Relaxed structures from a DFT study of the etch step (*Ge)2(*GeH)Ge(OCH3) + HF(g) → (*Ge)2GeF(OCH3) + *GeH2 (HF breaking the Ge-Ge dimer bond) on Ge(100)-(2×1), with one H on each dimer atom

They can include metastable forms, forms that only their symmetry keeps from distorting, and reference structures, such as a clean host or a free molecule. Many lattices were held, and may come from another functional. Learned potentials proposed many of the starting structures, and made any amorphous part.

A slab (1 C, 1 F, 56 Ge, 27 H and 1 O atoms), relaxed in r2SCAN+rVV10 with the first 32 atoms held:
86
Lattice="11.3135 0 0 0 11.3135 0 0 0 27.5" pbc="T T F"
H 3.677 0.849 6.007
H 9.331 0.846 6
H 4.808 1.98 6.007
H 10.467 1.982 6
H 0.846 3.674 6
H 6.505 3.677 6.007
H 1.982 4.811 6
H 7.637 4.808 6.007
H 3.674 6.503 6
H 9.334 6.505 6.007
H 4.811 7.639 6
H 10.465 7.637 6.007
H 0.849 9.334 6.007
H 6.503 9.331 6
H 1.98 10.465 6.007
H 7.639 10.467 6
Ge 2.828 0 6.937
Ge 8.485 0 6.937
Ge 0 2.828 6.937
Ge 5.657 2.828 6.937
Ge 2.828 5.657 6.937
Ge 8.485 5.657 6.937
Ge 0 8.485 6.937
Ge 5.657 8.485 6.937
Ge 1.414 1.414 8.352
Ge 7.071 1.414 8.352
Ge 4.243 4.243 8.352
Ge 9.899 4.243 8.352
Ge 1.414 7.071 8.352
Ge 7.071 7.071 8.352
Ge 4.243 9.899 8.352
Ge 9.899 9.899 8.352
Ge 11.291 0.024 9.764
Ge 2.808 2.85 9.763
Ge 8.506 2.807 9.767
Ge 0.022 5.634 9.759
Ge 5.635 5.679 9.763
Ge 2.849 8.464 9.764
Ge 8.465 8.503 9.763
Ge 5.679 11.292 9.76
Ge 4.243 1.413 11.094
Ge 7.07 4.245 11.101
Ge 9.903 7.068 11.093
Ge 1.412 9.899 11.095
Ge 9.9 1.416 11.267
Ge 1.412 4.242 11.258
Ge 4.244 7.07 11.264
Ge 7.072 9.9 11.254
Ge 5.653 2.829 12.467
Ge 8.494 5.656 12.467
Ge 0.001 8.483 12.462
Ge 2.829 11.312 12.459
Ge 0.004 2.833 12.73
Ge 2.814 5.663 12.723
Ge 5.659 8.49 12.72
Ge 8.486 11.305 12.72
Ge 1.492 1.327 14.018
Ge 6.993 1.482 14.014
Ge 4.281 4.149 14.025
Ge 9.834 4.331 14.036
Ge 7.168 7.017 14.018
Ge 1.319 7.147 14.033
Ge 9.973 9.809 14.017
Ge 4.16 9.978 14.022
Ge 6.231 5.071 15.188
Ge 5.133 0.523 15.286
Ge 3.351 2.276 15.297
Ge 7.993 3.314 15.279
Ge 10.779 6.191 15.325
Ge 9.021 7.964 15.315
Ge 2.288 9.021 15.28
Ge 0.517 10.784 15.279
H 5.22 7.444 16.576
H 5.516 0.139 16.735
H 2.966 2.661 16.744
H 8.311 2.963 16.737
H 8.622 8.399 16.738
H 2.665 8.648 16.735
H 0.144 11.166 16.73
H 11.187 5.81 16.762
O 5.927 5.503 16.951
H 3.981 6.235 17.007
C 5.008 6.564 17.201
H 7.373 5.673 17.479
F 8.329 5.745 17.615
H 5.096 6.847 18.252

A slab (1 C, 1 F, 56 Ge, 27 H and 1 O atoms), relaxed in r2SCAN+rVV10 with the first 32 atoms held:
86
Lattice="11.3135 0 0 0 11.3135 0 0 0 27.5" pbc="T T F"
H 3.677 0.849 6.007
H 9.331 0.846 6
H 4.808 1.98 6.007
H 10.467 1.982 6
H 0.846 3.674 6
H 6.505 3.677 6.007
H 1.982 4.811 6
H 7.637 4.808 6.007
H 3.674 6.503 6
H 9.334 6.505 6.007
H 4.811 7.639 6
H 10.465 7.637 6.007
H 0.849 9.334 6.007
H 6.503 9.331 6
H 1.98 10.465 6.007
H 7.639 10.467 6
Ge 2.828 0 6.937
Ge 8.485 0 6.937
Ge 0 2.828 6.937
Ge 5.657 2.828 6.937
Ge 2.828 5.657 6.937
Ge 8.485 5.657 6.937
Ge 0 8.485 6.937
Ge 5.657 8.485 6.937
Ge 1.414 1.414 8.352
Ge 7.071 1.414 8.352
Ge 4.243 4.243 8.352
Ge 9.899 4.243 8.352
Ge 1.414 7.071 8.352
Ge 7.071 7.071 8.352
Ge 4.243 9.899 8.352
Ge 9.899 9.899 8.352
Ge 11.289 0.025 9.763
Ge 2.829 2.843 9.767
Ge 8.512 2.801 9.766
Ge 0.005 5.642 9.756
Ge 5.63 5.683 9.763
Ge 2.847 8.467 9.765
Ge 8.469 8.485 9.766
Ge 5.671 11.31 9.759
Ge 4.275 1.438 11.144
Ge 7.071 4.246 11.088
Ge 9.88 7.041 11.136
Ge 1.413 9.904 11.095
Ge 1.41 4.245 11.209
Ge 7.067 9.902 11.212
Ge 9.901 1.413 11.271
Ge 4.241 7.075 11.265
Ge 2.833 0.004 12.468
Ge 5.707 2.872 12.531
Ge 8.451 5.61 12.524
Ge 11.308 8.484 12.461
Ge 0.029 2.855 12.693
Ge 2.779 5.66 12.682
Ge 5.659 8.528 12.693
Ge 8.457 11.289 12.691
Ge 1.487 1.34 14.01
Ge 7.023 1.463 14.046
Ge 4.22 4.153 14
Ge 9.853 4.291 14.044
Ge 7.166 7.077 14.003
Ge 1.326 7.153 14.02
Ge 9.974 9.83 14.004
Ge 4.158 9.981 14.034
Ge 5.128 0.531 15.298
Ge 3.34 2.281 15.306
Ge 5.602 5.697 15.268
Ge 10.788 6.184 15.295
Ge 9.04 7.972 15.295
Ge 2.286 9.012 15.283
Ge 0.526 10.786 15.263
Ge 8.681 2.635 15.397
H 9.759 1.559 15.646
O 4.532 6.731 16.261
F 6.528 4.83 16.501
H 2.96 2.683 16.747
H 11.169 5.821 16.748
H 5.743 8.387 16.685
H 8.642 8.353 16.739
H 0.145 11.163 16.714
H 5.499 0.156 16.753
H 8.197 3.117 16.758
H 2.59 8.679 16.755
C 5.199 7.579 17.195
H 5.901 7.017 17.82
H 4.438 8.028 17.837

A slab (1 C, 1 F, 56 Ge, 27 H and 1 O atoms), relaxed in r2SCAN+rVV10 with the first 32 atoms held:
86
Lattice="11.3135 0 0 0 11.3135 0 0 0 27.5" pbc="T T F"
H 3.677 0.849 6.007
H 9.331 0.846 6
H 4.808 1.98 6.007
H 10.467 1.982 6
H 0.846 3.674 6
H 6.505 3.677 6.007
H 1.982 4.811 6
H 7.637 4.808 6.007
H 3.674 6.503 6
H 9.334 6.505 6.007
H 4.811 7.639 6
H 10.465 7.637 6.007
H 0.849 9.334 6.007
H 6.503 9.331 6
H 1.98 10.465 6.007
H 7.639 10.467 6
Ge 2.828 0 6.937
Ge 8.485 0 6.937
Ge 0 2.828 6.937
Ge 5.657 2.828 6.937
Ge 2.828 5.657 6.937
Ge 8.485 5.657 6.937
Ge 0 8.485 6.937
Ge 5.657 8.485 6.937
Ge 1.414 1.414 8.352
Ge 7.071 1.414 8.352
Ge 4.243 4.243 8.352
Ge 9.899 4.243 8.352
Ge 1.414 7.071 8.352
Ge 7.071 7.071 8.352
Ge 4.243 9.899 8.352
Ge 9.899 9.899 8.352
Ge 11.291 0.024 9.764
Ge 8.506 2.807 9.766
Ge 2.805 2.852 9.764
Ge 0.022 5.633 9.759
Ge 5.634 5.68 9.764
Ge 2.85 8.464 9.765
Ge 8.465 8.504 9.762
Ge 5.679 11.293 9.759
Ge 4.243 1.414 11.092
Ge 7.071 4.246 11.099
Ge 9.903 7.068 11.092
Ge 1.413 9.9 11.095
Ge 9.9 1.416 11.265
Ge 1.412 4.244 11.261
Ge 4.243 7.07 11.265
Ge 7.071 9.899 11.254
Ge 2.83 0 12.461
Ge 5.657 2.827 12.464
Ge 8.494 5.655 12.468
Ge 0 8.483 12.461
Ge 0.004 2.833 12.731
Ge 2.816 5.664 12.726
Ge 5.659 8.488 12.723
Ge 8.487 11.304 12.718
Ge 1.492 1.328 14.022
Ge 6.995 1.481 14.012
Ge 4.286 4.147 14.023
Ge 9.833 4.328 14.038
Ge 7.168 7.012 14.022
Ge 1.319 7.147 14.032
Ge 9.972 9.808 14.017
Ge 4.162 9.978 14.023
Ge 6.234 5.064 15.193
Ge 5.134 0.524 15.286
Ge 3.353 2.278 15.299
Ge 7.997 3.308 15.286
Ge 10.78 6.189 15.322
Ge 9.022 7.961 15.315
Ge 2.29 9.019 15.282
Ge 0.518 10.783 15.278
H 5.516 0.143 16.736
H 2.976 2.666 16.747
H 8.314 2.955 16.745
H 3.992 6.31 16.724
H 5.328 7.495 16.715
H 8.63 8.395 16.74
H 2.663 8.656 16.74
H 0.142 11.163 16.729
H 11.182 5.81 16.761
O 5.895 5.492 16.953
C 4.969 6.556 17.161
H 7.334 5.686 17.505
F 8.287 5.766 17.652
H 4.85 6.695 18.237

A slab (1 C, 1 F, 56 Ge, 27 H and 1 O atoms), relaxed in r2SCAN+rVV10 with the first 32 atoms held:
86
Lattice="11.3135 0 0 0 11.3135 0 0 0 27.5" pbc="T T F"
H 3.677 0.849 6.007
H 9.331 0.846 6
H 4.808 1.98 6.007
H 10.467 1.982 6
H 0.846 3.674 6
H 6.505 3.677 6.007
H 1.982 4.811 6
H 7.637 4.808 6.007
H 3.674 6.503 6
H 9.334 6.505 6.007
H 4.811 7.639 6
H 10.465 7.637 6.007
H 0.849 9.334 6.007
H 6.503 9.331 6
H 1.98 10.465 6.007
H 7.639 10.467 6
Ge 2.828 0 6.937
Ge 8.485 0 6.937
Ge 0 2.828 6.937
Ge 5.657 2.828 6.937
Ge 2.828 5.657 6.937
Ge 8.485 5.657 6.937
Ge 0 8.485 6.937
Ge 5.657 8.485 6.937
Ge 1.414 1.414 8.352
Ge 7.071 1.414 8.352
Ge 4.243 4.243 8.352
Ge 9.899 4.243 8.352
Ge 1.414 7.071 8.352
Ge 7.071 7.071 8.352
Ge 4.243 9.899 8.352
Ge 9.899 9.899 8.352
Ge 11.291 0.023 9.763
Ge 8.506 2.807 9.766
Ge 2.806 2.852 9.764
Ge 0.023 5.633 9.759
Ge 5.635 5.679 9.764
Ge 2.851 8.463 9.765
Ge 8.465 8.503 9.762
Ge 5.679 11.293 9.76
Ge 4.243 1.414 11.093
Ge 7.071 4.245 11.1
Ge 9.903 7.067 11.092
Ge 1.414 9.899 11.095
Ge 9.9 1.415 11.265
Ge 1.413 4.244 11.261
Ge 4.242 7.069 11.266
Ge 7.07 9.898 11.254
Ge 5.656 2.828 12.466
Ge 8.493 5.654 12.468
Ge 0.001 8.483 12.46
Ge 2.83 11.312 12.461
Ge 0.003 2.832 12.73
Ge 2.816 5.664 12.727
Ge 5.658 8.488 12.723
Ge 8.486 11.303 12.718
Ge 1.494 1.33 14.02
Ge 6.994 1.48 14.013
Ge 4.288 4.148 14.026
Ge 9.833 4.327 14.038
Ge 7.17 7.013 14.022
Ge 1.319 7.147 14.033
Ge 9.973 9.809 14.016
Ge 4.16 9.978 14.024
Ge 6.239 5.065 15.197
Ge 5.134 0.522 15.288
Ge 3.354 2.278 15.299
Ge 7.998 3.305 15.286
Ge 10.781 6.188 15.323
Ge 9.024 7.961 15.315
Ge 2.285 9.023 15.283
Ge 0.517 10.787 15.276
H 4.582 6.968 16.28
H 5.515 0.142 16.737
H 2.973 2.665 16.746
H 8.318 2.952 16.744
H 8.631 8.395 16.739
H 2.656 8.661 16.742
H 0.14 11.167 16.727
H 11.183 5.808 16.762
O 5.911 5.489 16.958
C 5.032 6.59 17.207
H 7.343 5.66 17.505
F 8.295 5.76 17.655
H 5.588 7.408 17.677
H 4.229 6.264 17.873

A slab (1 C, 1 F, 56 Ge, 27 H and 1 O atoms), relaxed in r2SCAN+rVV10 with the first 32 atoms held:
86
Lattice="11.3135 0 0 0 11.3135 0 0 0 27.5" pbc="T T F"
H 3.677 0.849 6.007
H 9.331 0.846 6
H 4.808 1.98 6.007
H 10.467 1.982 6
H 0.846 3.674 6
H 6.505 3.677 6.007
H 1.982 4.811 6
H 7.637 4.808 6.007
H 3.674 6.503 6
H 9.334 6.505 6.007
H 4.811 7.639 6
H 10.465 7.637 6.007
H 0.849 9.334 6.007
H 6.503 9.331 6
H 1.98 10.465 6.007
H 7.639 10.467 6
Ge 2.828 0 6.937
Ge 8.485 0 6.937
Ge 0 2.828 6.937
Ge 5.657 2.828 6.937
Ge 2.828 5.657 6.937
Ge 8.485 5.657 6.937
Ge 0 8.485 6.937
Ge 5.657 8.485 6.937
Ge 1.414 1.414 8.352
Ge 7.071 1.414 8.352
Ge 4.243 4.243 8.352
Ge 9.899 4.243 8.352
Ge 1.414 7.071 8.352
Ge 7.071 7.071 8.352
Ge 4.243 9.899 8.352
Ge 9.899 9.899 8.352
Ge 11.29 0.025 9.763
Ge 8.504 2.808 9.767
Ge 2.804 2.852 9.764
Ge 0.023 5.634 9.759
Ge 5.633 5.681 9.764
Ge 2.851 8.463 9.764
Ge 8.463 8.506 9.763
Ge 5.678 11.295 9.762
Ge 4.242 1.419 11.097
Ge 7.069 4.248 11.101
Ge 9.903 7.069 11.092
Ge 1.414 9.899 11.092
Ge 9.898 1.416 11.266
Ge 1.411 4.242 11.263
Ge 4.243 7.071 11.266
Ge 7.071 9.903 11.256
Ge 5.656 2.833 12.473
Ge 8.495 5.655 12.467
Ge 0.001 8.484 12.459
Ge 2.831 11.31 12.458
Ge 11.312 2.832 12.733
Ge 2.815 5.664 12.726
Ge 5.659 8.491 12.722
Ge 8.486 11.308 12.723
Ge 1.489 1.32 14.014
Ge 6.996 1.49 14.021
Ge 4.28 4.15 14.036
Ge 9.825 4.326 14.042
Ge 7.17 7.013 14.016
Ge 1.316 7.145 14.031
Ge 9.972 9.806 14.019
Ge 4.162 9.979 14.022
Ge 6.212 5.101 15.213
Ge 5.135 0.523 15.287
Ge 3.345 2.268 15.293
Ge 7.978 3.33 15.292
Ge 10.776 6.188 15.321
Ge 9.018 7.961 15.316
Ge 2.294 9.013 15.281
Ge 0.521 10.776 15.278
H 5.51 0.144 16.738
H 2.953 2.637 16.743
H 8.303 2.971 16.749
H 8.625 8.389 16.741
H 2.675 8.644 16.735
H 0.149 11.161 16.729
H 11.183 5.809 16.759
H 3.924 6.199 16.91
O 5.925 5.605 16.954
C 4.619 5.607 17.52
H 4.227 4.59 17.62
H 7.345 5.726 17.579
F 8.299 5.758 17.703
H 4.686 6.063 18.51

A slab (1 C, 1 F, 56 Ge, 27 H and 1 O atoms), relaxed in r2SCAN+rVV10 with the first 32 atoms held:
86
Lattice="11.3135 0 0 0 11.3135 0 0 0 27.5" pbc="T T F"
H 3.677 0.849 6.007
H 9.331 0.846 6
H 4.808 1.98 6.007
H 10.467 1.982 6
H 0.846 3.674 6
H 6.505 3.677 6.007
H 1.982 4.811 6
H 7.637 4.808 6.007
H 3.674 6.503 6
H 9.334 6.505 6.007
H 4.811 7.639 6
H 10.465 7.637 6.007
H 0.849 9.334 6.007
H 6.503 9.331 6
H 1.98 10.465 6.007
H 7.639 10.467 6
Ge 2.828 0 6.937
Ge 8.485 0 6.937
Ge 0 2.828 6.937
Ge 5.657 2.828 6.937
Ge 2.828 5.657 6.937
Ge 8.485 5.657 6.937
Ge 0 8.485 6.937
Ge 5.657 8.485 6.937
Ge 1.414 1.414 8.352
Ge 7.071 1.414 8.352
Ge 4.243 4.243 8.352
Ge 9.899 4.243 8.352
Ge 1.414 7.071 8.352
Ge 7.071 7.071 8.352
Ge 4.243 9.899 8.352
Ge 9.899 9.899 8.352
Ge 11.29 0.023 9.764
Ge 8.506 2.808 9.765
Ge 2.808 2.851 9.764
Ge 0.022 5.634 9.759
Ge 5.634 5.681 9.763
Ge 2.849 8.465 9.764
Ge 8.462 8.508 9.763
Ge 5.678 11.293 9.759
Ge 4.246 1.413 11.094
Ge 7.069 4.244 11.097
Ge 9.902 7.071 11.089
Ge 1.415 9.902 11.095
Ge 9.897 1.415 11.265
Ge 1.414 4.246 11.257
Ge 4.244 7.074 11.264
Ge 7.069 9.904 11.259
Ge 2.833 0 12.461
Ge 5.659 2.824 12.467
Ge 8.49 5.657 12.459
Ge 0.001 8.485 12.459
Ge 0.008 2.829 12.718
Ge 2.827 5.659 12.721
Ge 5.651 8.5 12.723
Ge 8.48 11.312 12.728
Ge 1.503 1.34 14.013
Ge 6.984 1.482 14.033
Ge 4.299 4.148 14.021
Ge 9.832 4.321 14.013
Ge 7.169 7.026 14.01
Ge 1.337 7.155 14.021
Ge 9.983 9.821 14.017
Ge 4.168 9.994 14.035
Ge 6.251 5.085 15.184
Ge 5.122 0.54 15.321
Ge 3.347 2.294 15.311
Ge 8.003 3.318 15.284
Ge 10.79 6.183 15.284
Ge 9.033 7.96 15.292
Ge 2.292 9.028 15.282
Ge 0.527 10.797 15.274
H 3.871 6.121 16.649
H 2.912 2.683 16.736
H 8.351 2.998 16.743
H 11.168 5.803 16.735
H 5.115 7.397 16.721
H 8.642 8.337 16.739
H 2.653 8.655 16.741
H 0.146 11.172 16.725
H 5.503 0.145 16.762
O 5.835 5.455 16.94
C 4.809 6.427 17.133
H 5.608 4.038 17.51
F 5.506 3.088 17.666
H 4.638 6.535 18.205

A slab (1 C, 1 F, 56 Ge, 27 H and 1 O atoms), relaxed in r2SCAN+rVV10 with the first 32 atoms held:
86
Lattice="11.3135 0 0 0 11.3135 0 0 0 27.5" pbc="T T F"
H 3.677 0.849 6.007
H 9.331 0.846 6
H 4.808 1.98 6.007
H 10.467 1.982 6
H 0.846 3.674 6
H 6.505 3.677 6.007
H 1.982 4.811 6
H 7.637 4.808 6.007
H 3.674 6.503 6
H 9.334 6.505 6.007
H 4.811 7.639 6
H 10.465 7.637 6.007
H 0.849 9.334 6.007
H 6.503 9.331 6
H 1.98 10.465 6.007
H 7.639 10.467 6
Ge 2.828 0 6.937
Ge 8.485 0 6.937
Ge 0 2.828 6.937
Ge 5.657 2.828 6.937
Ge 2.828 5.657 6.937
Ge 8.485 5.657 6.937
Ge 0 8.485 6.937
Ge 5.657 8.485 6.937
Ge 1.414 1.414 8.352
Ge 7.071 1.414 8.352
Ge 4.243 4.243 8.352
Ge 9.899 4.243 8.352
Ge 1.414 7.071 8.352
Ge 7.071 7.071 8.352
Ge 4.243 9.899 8.352
Ge 9.899 9.899 8.352
Ge 11.289 0.026 9.763
Ge 2.829 2.844 9.767
Ge 8.512 2.802 9.766
Ge 0.005 5.642 9.756
Ge 5.63 5.684 9.763
Ge 2.849 8.466 9.764
Ge 8.469 8.486 9.766
Ge 5.672 11.31 9.759
Ge 4.277 1.438 11.14
Ge 7.071 4.247 11.088
Ge 9.88 7.04 11.135
Ge 1.413 9.903 11.092
Ge 1.41 4.244 11.209
Ge 7.069 9.903 11.213
Ge 9.901 1.413 11.27
Ge 4.243 7.076 11.267
Ge 2.834 0.004 12.462
Ge 5.709 2.871 12.53
Ge 8.453 5.609 12.524
Ge 11.311 8.482 12.457
Ge 0.029 2.854 12.692
Ge 2.783 5.659 12.682
Ge 5.664 8.528 12.693
Ge 8.461 11.288 12.692
Ge 1.491 1.339 14.008
Ge 7.028 1.464 14.047
Ge 4.222 4.151 14
Ge 9.855 4.291 14.044
Ge 7.171 7.074 14.003
Ge 1.331 7.154 14.018
Ge 9.979 9.827 14.003
Ge 4.161 9.984 14.026
Ge 5.131 0.531 15.294
Ge 3.342 2.28 15.305
Ge 5.611 5.689 15.268
Ge 10.794 6.182 15.291
Ge 9.046 7.969 15.295
Ge 2.294 9.013 15.28
Ge 0.532 10.784 15.259
Ge 8.69 2.632 15.397
H 9.766 1.551 15.632
O 4.547 6.72 16.27
F 6.549 4.818 16.49
H 5.656 8.46 16.632
H 5.491 0.15 16.749
H 2.967 2.678 16.749
H 11.174 5.819 16.744
H 8.65 8.349 16.74
H 0.151 11.159 16.71
H 8.213 3.103 16.765
H 2.601 8.678 16.751
C 5.221 7.603 17.167
H 6.015 7.09 17.72
H 4.484 7.979 17.88

A slab (1 C, 1 F, 56 Ge, 27 H and 1 O atoms), relaxed in r2SCAN+rVV10 with the first 32 atoms held:
86
Lattice="11.3135 0 0 0 11.3135 0 0 0 27.5" pbc="T T F"
H 3.677 0.849 6.007
H 9.331 0.846 6
H 4.808 1.98 6.007
H 10.467 1.982 6
H 0.846 3.674 6
H 6.505 3.677 6.007
H 1.982 4.811 6
H 7.637 4.808 6.007
H 3.674 6.503 6
H 9.334 6.505 6.007
H 4.811 7.639 6
H 10.465 7.637 6.007
H 0.849 9.334 6.007
H 6.503 9.331 6
H 1.98 10.465 6.007
H 7.639 10.467 6
Ge 2.828 0 6.937
Ge 8.485 0 6.937
Ge 0 2.828 6.937
Ge 5.657 2.828 6.937
Ge 2.828 5.657 6.937
Ge 8.485 5.657 6.937
Ge 0 8.485 6.937
Ge 5.657 8.485 6.937
Ge 1.414 1.414 8.352
Ge 7.071 1.414 8.352
Ge 4.243 4.243 8.352
Ge 9.899 4.243 8.352
Ge 1.414 7.071 8.352
Ge 7.071 7.071 8.352
Ge 4.243 9.899 8.352
Ge 9.899 9.899 8.352
Ge 11.289 0.024 9.763
Ge 2.828 2.844 9.767
Ge 8.513 2.801 9.765
Ge 0.004 5.642 9.757
Ge 5.629 5.684 9.763
Ge 2.848 8.465 9.765
Ge 8.469 8.485 9.767
Ge 5.672 11.309 9.758
Ge 4.275 1.436 11.138
Ge 7.07 4.245 11.085
Ge 9.878 7.039 11.138
Ge 1.412 9.902 11.094
Ge 1.411 4.246 11.211
Ge 7.07 9.903 11.211
Ge 9.902 1.412 11.27
Ge 4.241 7.075 11.267
Ge 2.833 0.004 12.462
Ge 5.71 2.866 12.525
Ge 8.448 5.605 12.525
Ge 11.309 8.48 12.462
Ge 0.029 2.852 12.691
Ge 2.785 5.655 12.688
Ge 5.661 8.53 12.69
Ge 8.463 11.285 12.692
Ge 1.489 1.339 14.007
Ge 7.026 1.46 14.043
Ge 4.238 4.152 14.001
Ge 9.854 4.287 14.042
Ge 7.162 7.077 14.003
Ge 1.331 7.153 14.024
Ge 9.977 9.825 14.007
Ge 4.162 9.983 14.024
Ge 5.132 0.527 15.292
Ge 3.346 2.279 15.3
Ge 5.59 5.722 15.287
Ge 10.787 6.181 15.291
Ge 9.037 7.969 15.3
Ge 2.299 9.016 15.281
Ge 0.532 10.783 15.258
Ge 8.671 2.644 15.399
H 9.741 1.574 15.696
O 4.499 6.799 16.217
F 6.456 4.86 16.564
H 5.493 0.149 16.748
H 2.97 2.677 16.746
H 8.154 3.162 16.736
H 11.164 5.819 16.747
H 8.64 8.347 16.745
H 0.152 11.161 16.709
H 2.606 8.712 16.759
C 4.56 6.751 17.642
H 4.309 5.756 18.024
H 5.552 7.026 18.015
H 3.828 7.47 18.018

A slab (1 C, 1 F, 56 Ge, 27 H and 1 O atoms), relaxed in r2SCAN+rVV10 with the first 32 atoms held:
86
Lattice="11.3135 0 0 0 11.3135 0 0 0 27.5" pbc="T T F"
H 3.677 0.848 6.007
H 9.331 0.846 6
H 4.808 1.98 6.007
H 10.467 1.982 6
H 0.846 3.674 6
H 6.505 3.677 6.007
H 1.982 4.811 6
H 7.637 4.808 6.007
H 3.674 6.503 6
H 9.334 6.505 6.007
H 4.811 7.639 6
H 10.465 7.637 6.007
H 0.848 9.334 6.007
H 6.503 9.331 6
H 1.98 10.465 6.007
H 7.639 10.467 6
Ge 2.828 0 6.937
Ge 8.485 0 6.937
Ge 0 2.828 6.937
Ge 5.657 2.828 6.937
Ge 2.828 5.657 6.937
Ge 8.485 5.657 6.937
Ge 0 8.485 6.937
Ge 5.657 8.485 6.937
Ge 1.414 1.414 8.352
Ge 7.071 1.414 8.352
Ge 4.243 4.243 8.352
Ge 9.899 4.243 8.352
Ge 1.414 7.071 8.352
Ge 7.071 7.071 8.352
Ge 4.243 9.899 8.352
Ge 9.899 9.899 8.352
Ge 11.289 0.023 9.765
Ge 2.827 2.845 9.766
Ge 8.513 2.801 9.769
Ge 0.002 5.643 9.759
Ge 5.63 5.683 9.765
Ge 2.849 8.464 9.765
Ge 8.47 8.486 9.768
Ge 5.671 11.31 9.757
Ge 4.274 1.436 11.136
Ge 7.068 4.245 11.092
Ge 9.875 7.039 11.143
Ge 1.413 9.9 11.095
Ge 1.41 4.246 11.213
Ge 7.07 9.906 11.21
Ge 9.902 1.411 11.275
Ge 4.239 7.073 11.268
Ge 2.833 0.007 12.461
Ge 5.707 2.861 12.528
Ge 8.442 5.61 12.535
Ge 11.309 8.48 12.465
Ge 0.027 2.855 12.695
Ge 2.786 5.652 12.694
Ge 5.657 8.535 12.685
Ge 8.46 11.285 12.697
Ge 1.489 1.34 14.008
Ge 4.241 4.148 14.005
Ge 9.85 4.29 14.049
Ge 7.162 7.097 14.007
Ge 1.331 7.154 14.03
Ge 9.977 9.826 14.01
Ge 4.162 9.988 14.02
Ge 7.024 1.459 14.051
Ge 5.132 0.522 15.301
Ge 3.347 2.275 15.301
Ge 5.62 5.711 15.273
Ge 10.785 6.184 15.3
Ge 9.037 7.976 15.31
Ge 2.304 9.023 15.279
Ge 0.533 10.785 15.26
Ge 8.683 2.631 15.4
H 9.762 1.554 15.643
O 4.587 6.779 16.271
F 6.489 4.78 16.502
H 2.965 2.671 16.746
H 2.893 5.613 16.666
H 0.156 11.162 16.712
H 5.494 0.136 16.753
H 8.205 3.111 16.764
H 11.165 5.819 16.755
H 8.636 8.357 16.751
H 2.636 8.719 16.753
C 3.724 6.109 17.188
H 4.264 5.365 17.783
H 3.306 6.861 17.862
